DFT results

Task: estimate the r²SCAN result for a K-on-Ga substitution (K_{Ga}) in beta-gallium(III) oxide (space group C2/m, No. 12) (Ga site with 4 O ligands, mean bond length 1.84 Å, net spin moment 4 μB when the charge is +2 and 3 μB when it is +1, metastable geometry at charge +1) (remark: the same atoms are lower as another defect; the spin is unsure; one charge would lose its carrier to a band; from an extrapolated curve; such values missed their lab check).
Answer: relaxation energy in charge state +2, from the equilibrium geometry of charge state +1 0.64 eV and Huang–Rhys factor for lattice relaxation after the charge-state change +1 → +2, evaluated in charge state +2 20

Q: What does LAK on r2SCAN geometries give for a Ga atom (bonded to 4 O; to 5 O without the defect; 2.35 Å from the defect) at an O vacancy (charge +2; the missing O was bonded to 1 In, 1 Ga and 1 Zn; nearest metals Ga at 2.4 Å, In at 2.5 Å, Zn at 2.6 Å, Ga at 2.8 Å and Zn at 3.3 Å) in amorphous InGaZnO4 of low density (5.24 g/cm³) (remark: such values missed their lab check; a learned potential made the glass)?
A: The ⁷¹Ga quadrupolar coupling constant C_Q is 14.0 MHz.

Q: What does ωB97M-V/C-PCM//B3LYP-D4 give for the aqueous cleavage of the Ti-O bond of Ti(OH)3-OSi(OH)3 (a cluster model of a silicate of Ti) by HF with H3O⁺ (3 further explicit waters, etchant at 1 mol/L, its parts already together, a path on which the metal first binds the new group) (remark: this method missed its lab check; the change with temperature is unreliable; the metal has fewer neighbors than in many solids, so may react far more easily than its film; the metal may hold too few waters; ωB97M-V's barriers on metals are below measured ones; forms with a further bridge, which can be much lower, were left out)?
A: The decadic logarithm of the Eyring–Polanyi rate per bond in s⁻¹ at 80 °C with the pre-formed etchant complex at 1 mol dm⁻³ is 5.7.

Q: What does r2SCAN on r2SCAN+rVV10 geometries give for a freestanding (010)-oriented monoclinic ZrO2 (P21/c) thin film with a thickness of 6 cation layers (with 1 × (2 N in place of 3 O) per side per cell, in-plane cell area 27 Å²) (remark: not checked against measurements)?
A: The surface energy per unit area (mean of both faces, relative to the crystal and free NH3 and H2O at 0 K) is 4.91 J/m², the relative energy (references: monoclinic P21/c bulk, free NH3 and free H2O, 0 K) is 1369.4 meV per cation and the energy of the substituted film plus released H2O minus that of the bare film plus consumed NH3, per 3 O replaced by 2 N is 5.895 eV.

Q: What does RPBE//rev-vdW-DF2 give for SiH2I adsorbed on Si-terminated tetragonal MoSi2(112) precovered with 4.0 N(CH3)2 per nm² (1.24 nm² cell) (remark: the same calculation in rev-vdW-DF2 missed its lab check on clean surfaces)?
A: The ΔE_f (vs. SiH4(g), HI(g), H2(g)) is -0.06 eV and the E_ads − E_ads(clean surface), positive if weaker is 1.07 eV.

Q: What does rev-vdW-DF2 give for the band of the antisymmetric Ti-O stretch of O bonded to three Ti (16 modes per cell) on TiN(111) capped by a complete O layer occupying the sites the next N layer would take, one O in three bearing H (cell covering 0.9 square nanometres) (remark: an idealized termination)?
A: The average length of the bonds undergoing the stretching vibration is 1.976 angstrom.

Task: estimate the r2SCAN+rVV10 result for the reaction Ni* + 2 HCl(g) + 2 pyridine(g) → Ni vacancy holding 2 H + NiCl2(py)2(g) (py = pyridine) at a top Ni atom (originally bonded to 5 O) on bare NiO(100) (1.38 nm² cell) (remark: not checked against measurements; a structure isn't fully relaxed; another spin state is close in energy).
Answer: overall reaction energy, normalized per atom removed -2.04 eV

Q: What does rev-vdW-DF2 give for the elementary step *SiH → *H + *Si on Ir(100) (remark: not checked against measurements)?
A: The reaction energy with each species adsorbed separately is -0.14 eV.

Task: estimate the r2SCAN+rVV10 result for the reaction La-O-H* + InMe3 → La-O-InMe2* + CH4 (next cycle's ligand exchange; following O-H* + LaCp3 → O-La(C5H5)2* + CpH and then O-La(C5H5)2* + H2O → O-La(C5H5)(OH)* + CpH and then O-La(C5H5)(OH)* + H2O → O-La(OH)2* + CpH; the grafted La is bonded to two O and two OH of the surface) on α-cristobalite SiO2(101) with a single-silanol density of 4.9 nm⁻² (calculated in a cell of 1.63 square nanometers) (remark: not checked against measurements; the reference surface relaxed to a lower form; the starting fragment isn't quite the equation's).
Answer: pre-reaction adsorption energy (negative = energetically favorable) -1.23 eV, energy of the separated products relative to the separated reactants -1.81 eV, reaction energy ΔE_r before product desorption, referenced to the separated reactants -1.94 eV and ΔE for desorption of the volatile product 0.12 eV

Q: What does r2SCAN on r2SCAN+rVV10 geometries give for a vacuum-separated ZrO2 (100) slab containing 6 cation planes and constructed from the non-centrosymmetric orthorhombic structure (space group Pca2_1) (polar c axis, 1×2 surface cell (51 Å²), unpassivated, 1 Ba_Zr + 1 V_O per cell, Ba in the surface cation layer) (remark: not checked against measurements; the doped film is only metastable)?
A: The solution energy per Ba, taking up rock-salt BaO and giving off monoclinic ZrO2 is -1.079 eV per Ba and the change in E_vac(dopant side) − E_vac(far side) due to doping is -1.75 eV.

Task: estimate the HSE06 + one-dimensional multiphonon theory result for the complex formed by a Be-on-Ga substitution and a missing As atom (Be_{Ga}–v_{As}) in gallium(III) arsenide (magnetic moment 1 μB in charge state +1 and 0 μB in charge state 0, metastable configuration in charge states +1 and 0) (remark: one charge is never the lowest (negative U); one vibration describes it poorly; such values missed their lab check badly, and real capture can be far faster).
Answer: direct multiphonon-emission cross section for valence-band hole capture at 300 K, q = 0 5.7e-18 cm², direct multiphonon-emission cross section for valence-band hole capture at 150 K, q = 0 8.1e-21 cm², direct multiphonon-emission cross section for valence-band hole capture at 450 K, q = 0 4.4e-17 cm², hole trapping coefficient at 300 K via direct multiphonon emission, trap charge state 0 prior to capture 8.8e-11 cm³/s and E_a of the hole-capture cross-section σ_p(T) around 300 K (initial charge state q = 0) 0.16 eV

Task: estimate the PBEsol ΔSCF on r2SCAN geometries result for the complex formed by an O-on-As substitution and a missing Al atom (O_{As}–v_{Al}) in aluminum arsenide (charge -2, atom: As with 3 Al at 2.40 to 2.41 Å, 2.2 Å from the defect) (remark: such values missed their lab check; one k-point can split like atoms by about 0.3 eV).
Answer: As 3d core-level shift relative to the perfect crystal -1.36 eV